Simulation summary

[RPBE on rescaled rev-vdW-DF2 geometries] substitutional Ni at the Ti site 4.0 Å below the Al-terminated Al3Ti(110) surface (remark: the same calculation in rev-vdW-DF2 missed its lab check on pure metals): E_f(Ni_Ti) referenced to solid Ti and FM bulk Ni = 0.78 eV
[rev-vdW-DF2] Ti_Ni in the outermost plane of δ-Ni2Si(100) (Ni termination), axes b < a < c (remark: this method missed its lab check on pure metals; the clean slab may be magnetic): ΔE for host + Ti(s) → host with Ti replacing one Ni + Ni(s, ferromagnetic) = 0.06 eV
[rev-vdW-DF2] substitutional Zr at the Ir site 0.3 Å below the Al/Ir-terminated IrAl(110) surface (remark: this method missed its lab check on pure metals): substitution energy of Zr for Ir relative to bulk Zr and bulk Ir = 0.09 eV, segregation energy relative to the equivalent site 4.4 Å below the surface (negative if this site is favored) = -2.03 eV
[r2SCAN+rVV10 on rescaled rev-vdW-DF2 geometries] substitutional Nb at a site 4.4 Å below the Mo(110) surface (remark: the same calculation in rev-vdW-DF2 missed its lab check on pure metals): substitution energy of Nb for Mo relative to bulk Nb and bulk Mo = -0.43 eV